Simulation summary

When O-site S in HZO (HfZrO₄) [No. 7] (polar orthorhombic phase, Hf and Zr in alternate (001) planes, charge +1, spin 1/2, on the O site with 2 Hf and 1 Zr at a mean 2.11 Å, about C1 symmetry, nucleus: O with 2 Hf at 2.07 to 2.20 Å and 1 Zr at 2.17 Å, 2.6 Å from the atom with the most spin) is calculated with PBEsol on HSE06 geometries (remark: this charge is never the stable one), the isotropic ¹⁷O hyperfine constant A_iso is -17.3 MHz, the electron–nuclear dipolar coupling constant T for ¹⁷O (A∥ = A_iso + 2T) is -18.2 MHz and the Voronoi atomic spin population ρ is 0.117 electrons.
When Zn-site Li complexed with O-site N in wurtzite zinc oxide [No. 186] (charge -1, spin 1/2, about C3v symmetry, nucleus: O with 1 Li at 1.92 Å and 3 Zn at 1.93 to 1.94 Å, 3.35 Å from the atom with the most spin, mean of 3 alike) is calculated with HSE, the isotropic ¹⁷O hyperfine constant A_iso is -1.59 MHz, the electron–nuclear dipolar coupling constant T for ¹⁷O (A∥ = A_iso + 2T) is -1.17 MHz, the ¹⁷O quadrupole coupling constant is 2.80 MHz, the ηQ is 0.05, the Voronoi atomic spin population ρ is 0.005 electrons and the local p-channel spin population (PAW-sphere projection) is 0.005 electrons.
We ran PBEsol on HSE06 geometries on O-site C complexed with Zr-site Mg in monoclinic zirconium dioxide [No. 14] (charge -1, spin 1/2, on the O site with 3 Zr at a mean 2.09 Å, about C1 symmetry, nucleus: O with 1 C at 1.40 Å, 1 Mg at 2.05 Å and 2 Zr at 2.12 to 2.53 Å, 1.4 Å from the atom with the most spin) (remark: this charge is never the stable one) and found that its isotropic ¹⁷O hyperfine constant A_iso is -5.58 MHz, its electron–nuclear dipolar coupling constant T for ¹⁷O (A∥ = A_iso + 2T) is -22.5 MHz, its ¹⁷O quadrupole coupling constant is -5.78 MHz and its Voronoi atomic spin population ρ is 0.138 electrons.
When Ti-site Al complexed with an interstitial H atom in rutile titanium dioxide (charge -1, spin 1/2, about C1 symmetry, nucleus: O with 3 Ti at 1.87 to 2.03 Å, 2.03 Å from the atom with the most spin, the higher in isotropic coupling's size of 2 such) is calculated with HSE, the isotropic ¹⁷O hyperfine constant A_iso is 5.84 MHz, the electron–nuclear dipolar coupling constant T for ¹⁷O (A∥ = A_iso + 2T) is -2.61 MHz, the ¹⁷O quadrupole coupling constant is 1.38 MHz, the ηQ is 0.89, the Voronoi atomic spin population ρ is 0.015 electrons and the l = 0 projected spin population in the atom's PAW sphere is -0.001 electrons.
We ran r2SCAN on HSE06 geometries on Ga-site Rh in beta-gallium(III) oxide (charge +2, spin 1, on the Ga site with 6 O at a mean 2.00 Å, about Cs symmetry, nucleus: O with 3 Ga at 1.93 to 2.18 Å and 1 Rh at 1.94 Å, 1.94 Å from the atom with the most spin) (remark: in a test radical the isotropic part was over 25% off the all-electron value) and found that its isotropic ¹⁷O hyperfine constant A_iso is -4.73 MHz and its electron–nuclear dipolar coupling constant T for ¹⁷O (A∥ = A_iso + 2T) is 3.67 MHz.
We ran PBEsol on HSE06 geometries on Al-site Bi in sapphire (aluminum oxide) (charge +1, spin 1/2, about C3 symmetry, nucleus: O with 3 Al at 1.87 to 2.01 Å and 1 Bi at 2.22 Å, 2.22 Å from the atom with the most spin, mean of 3 alike) and found that its isotropic ¹⁷O hyperfine constant A_iso is -16.1 MHz, its electron–nuclear dipolar coupling constant T for ¹⁷O (A∥ = A_iso + 2T) is -10.4 MHz, its ¹⁷O quadrupole coupling constant is 2.19 MHz and its Voronoi atomic spin population ρ is 0.061 electrons.
When Hf-site Lu complexed with Hf-site Nb in monoclinic hafnia [No. 14] (charge -1, spin 1/2, about C1 symmetry, nucleus: O with 1 Nb at 2.02 Å and 2 Hf at 2.07 to 2.12 Å, 2.02 Å from the atom with the most spin) is calculated with PBEsol on HSE06 geometries, the isotropic ¹⁷O hyperfine constant A_iso is 4.00 MHz, the electron–nuclear dipolar coupling constant T for ¹⁷O (A∥ = A_iso + 2T) is -3.47 MHz and the Voronoi atomic spin population ρ is 0.033 electrons.
When Hf on La's site next to interstitial O in hexagonal La2O3 [P-3m1] (charge 0, spin 1/2, about Cs symmetry, nucleus: O with 1 O at 2.13 Å and 5 La at 2.42 to 2.97 Å, with the most spin) is calculated with DD-PBE0 on HSE06 geometries (remark: this charge is never the stable one), the isotropic ¹⁷O hyperfine constant A_iso is -98.3 MHz, the electron–nuclear dipolar coupling constant T for ¹⁷O (A∥ = A_iso + 2T) is -76.2 MHz, the ¹⁷O quadrupole coupling constant is -7.77 MHz and the Voronoi atomic spin population ρ is 0.491 electrons.
When Si-site Pb in α-quartz silica (charge -1, spin 1/2, about C1 symmetry, nucleus: O with 1 Si at 1.58 Å and 1 Pb at 2.10 Å, 2.1 Å from the atom with the most spin) is calculated with DD-PBE0 on HSE06 geometries, the isotropic ¹⁷O hyperfine constant A_iso is -78.4 MHz, the electron–nuclear dipolar coupling constant T for ¹⁷O (A∥ = A_iso + 2T) is -17.6 MHz, the ¹⁷O quadrupole coupling constant is -4.11 MHz and the Voronoi atomic spin population ρ is 0.100 electrons.
We ran PBEsol on HSE06 geometries on Mg-site Os in B1 magnesium oxide (charge +1, spin 1/2, about D4h symmetry, nucleus: O with 1 Os at 2.07 Å and 5 Mg at 2.13 to 2.16 Å, 2.07 Å from the atom with the most spin, mean of 4 alike) and found that its isotropic ¹⁷O hyperfine constant A_iso is -1.12 MHz, its electron–nuclear dipolar coupling constant T for ¹⁷O (A∥ = A_iso + 2T) is -9.54 MHz, its ¹⁷O quadrupole coupling constant is -3.80 MHz and its Voronoi atomic spin population ρ is 0.063 electrons.
We ran PBEsol on HSE06 geometries on F on O's site next to Si on Ge's site in alpha-quartz GeO2 [P3121] (charge 0, spin 1/2, about C1 symmetry, nucleus: O with 2 Ge at 1.73 to 1.78 Å, 1.78 Å from the atom with the most spin) (remark: this charge is never the stable one) and found that its isotropic ¹⁷O hyperfine constant A_iso is -88.3 MHz, its electron–nuclear dipolar coupling constant T for ¹⁷O (A∥ = A_iso + 2T) is -14.3 MHz, its ¹⁷O quadrupole coupling constant is -7.22 MHz and its Voronoi atomic spin population ρ is 0.095 electrons.
When O-site F complexed with O-site N in cubic yttria (charge +1, spin 1/2, about C1 symmetry, nucleus: O with 4 Y at 2.26 to 2.30 Å, 2.95 Å from the atom with the most spin) is calculated with HSE, the isotropic ¹⁷O hyperfine constant A_iso is -4.45 MHz, the electron–nuclear dipolar coupling constant T for ¹⁷O (A∥ = A_iso + 2T) is -3.73 MHz, the ¹⁷O quadrupole coupling constant is -0.62 MHz, the ηQ is 0.07, the Voronoi atomic spin population ρ is 0.021 electrons and the l = 0 projected spin population in the atom's PAW sphere is 0.001 electrons.
We ran HSE on substitutional O complexed with substitutional O in cubic diamond (carbon) (charge +1, spin 1/2, about Cs symmetry, nucleus: O with 2 C at 1.40 Å, part of the defect, 2.03 Å from the atom with the most spin) and found that its isotropic ¹⁷O hyperfine constant A_iso is -214 MHz, its electron–nuclear dipolar coupling constant T for ¹⁷O (A∥ = A_iso + 2T) is -15.1 MHz, its ¹⁷O quadrupole coupling constant is -12.6 MHz, its ηQ is 0.73, its Voronoi atomic spin population ρ is 0.103 electrons and its l = 0 projected spin population in the atom's PAW sphere is 0.022 electrons.
We ran DD-PBE0 on HSE06 geometries on Co on Hf's site in HfSiO4 [I41/amd] (charge -3, spin 1, about C2v symmetry, nucleus: O with 1 Si at 1.60 Å, 1 Hf at 2.00 Å and 1 Co at 2.25 Å, 2.25 Å from the atom with the most spin, mean of 2 alike) and found that its isotropic ¹⁷O hyperfine constant A_iso is -10.1 MHz, its electron–nuclear dipolar coupling constant T for ¹⁷O (A∥ = A_iso + 2T) is -2.09 MHz, its ¹⁷O quadrupole coupling constant is -3.62 MHz and its Voronoi atomic spin population ρ is 0.011 electrons.
We ran DD-PBE0 on HSE06 geometries on Ga on Sn's site next to Zn on Sn's site in rutile SnO2 [P42/mnm] (charge -2, spin 1/2, about Cs symmetry, nucleus: O with 1 Ga at 2.09 Å, 1 Sn at 2.14 Å and 1 Zn at 2.29 Å, with the most spin) and found that its isotropic ¹⁷O hyperfine constant A_iso is -50.8 MHz, its electron–nuclear dipolar coupling constant T for ¹⁷O (A∥ = A_iso + 2T) is -135 MHz, its ¹⁷O quadrupole coupling constant is -14.3 MHz and its Voronoi atomic spin population ρ is 0.936 electrons.
We ran DD-PBE0 on HSE06 geometries on Ge on In's site next to Mg on In's site in bixbyite In2O3 [Ia-3] (charge +1, spin 1/2, on the In site with 6 O at a mean 2.18 Å and the In site with 6 O at a mean 2.19 Å, about C1 symmetry, nucleus: O with 1 Mg at 2.12 Å and 2 In at 2.29 to 2.32 Å, with the most spin) (remark: a lower, rearranged state exists) and found that its isotropic ¹⁷O hyperfine constant A_iso is -47.4 MHz, its electron–nuclear dipolar coupling constant T for ¹⁷O (A∥ = A_iso + 2T) is -114 MHz, its ¹⁷O quadrupole coupling constant is -13.1 MHz and its Voronoi atomic spin population ρ is 0.764 electrons.
We ran DD-PBE0 on HSE06 geometries on Al-site Ga complexed with N-site O in wurtzite aluminum nitride (charge 0, spin 1/2, about Cs symmetry, nucleus: O with 3 Al at 1.81 to 1.83 Å, part of the defect, 2.51 Å from the atom with the most spin) (remark: this charge is never the stable one) and found that its isotropic ¹⁷O hyperfine constant A_iso is -197 MHz, its electron–nuclear dipolar coupling constant T for ¹⁷O (A∥ = A_iso + 2T) is -18.7 MHz, its ¹⁷O quadrupole coupling constant is 3.14 MHz and its Voronoi atomic spin population ρ is 0.154 electrons.